First-principles data

AlGaCdTe4(103) slab [I-4, #82], against: TiO2 by band alignment in G0W0 (on r2SCAN's bands) → G0W0 valence band offset (hole barrier) from rutile TiO2 -1.71 eV, lower of the G0W0 electron and hole injection barriers from rutile TiO2 -1.71 eV